* BGa3P4 in P-4m2, gallium-site mercury (site 2 of 2), 1 of 12 replaced: SevenNet-l3i5 (machine-learned potential) substitution energy E_sub 1.72 eV
* V6PtIn in Pm-3, Au substituting for Pt, 1 in 4: SCAN+rVV10 (remark: doubtful: it includes the strain energy of another functional's geometry) substitution energy E_sub 1.64 eV
* Ba2S4Si in Ama2, silicon-site germanium, 1 of 4 replaced: MACE-MPA-0 (machine-learned potential) substitution energy E_sub 0.97 eV
* Co8MoNb2Ta in P-4m2, niobium-site zirconium, 1 of 4 replaced: DFT-PBEsol substitution energy E_sub -0.31 eV
* GaGeLaRh2 in I4mm, gallium-site copper, 1 of 5 replaced: DFT-HSE06 substitution energy E_sub 1.60 eV
* Al4PtRu3 in Pmmm, aluminum-site zinc (next to 6 Al and 8 Ru), 1 of 16 replaced: DFT-PBEsol substitution energy E_sub 1.66 eV
* LiNbO2 in P63/mmc, lithium-site cobalt, 1 of 8 replaced: DFT-HSE06 (remark: doubtful: it includes the strain energy of another functional's geometry) substitution energy E_sub 3.30 eV
* ZnCN2 in C2, Ge substituting for N, 1 in 16: PET-OMat-S (machine-learned potential) substitution energy E_sub 3.74 eV
* NbS3-I in P-1, Ta substituting for Nb (site 1 of 2), 1 in 8: PET-MAD-S 1.6+D3(BJ) (machine-learned potential) substitution energy E_sub 0.13 eV
* Mo3Nb4Ru7 in P2/m, molybdenum-site tungsten (8-fold site), 1 of 6 replaced: DFT-r2SCAN substitution energy E_sub -0.19 eV
* Heusler Au2HfIn, indium-site magnesium, 1 of 8 replaced: DFT-HSE06 (remark: doubtful) substitution energy E_sub -0.94 eV
* Ti4Cu2O in Fd-3m, Ge substituting for Cu, 1 in 8: r2SCAN+D3(BJ) substitution energy E_sub -0.94 eV
* Co3Si2Zr in P6/mmm, silicon-site tin, 1 of 12 replaced: DFT (LDA) (remark: doubtful: it includes the strain energy of another functional's geometry) substitution energy E_sub 2.71 eV
* La3Rh2 in R-3, lanthanum-site hafnium (4-fold site), 1 of 18 replaced: mBEEF (remark: doubtful: it includes the strain energy of another functional's geometry) substitution energy E_sub 0.55 eV
* BeGe2N4Zn in I-4, germanium-site gallium (site 2 of 2), 1 of 10 replaced: MS-B86bl (remark: doubtful: it includes the strain energy of another functional's geometry) substitution energy E_sub 1.26 eV
* BCuHg2Se4 in I-4, boron-site zinc, 1 of 5 replaced: r2SCAN+D4 substitution energy E_sub -0.95 eV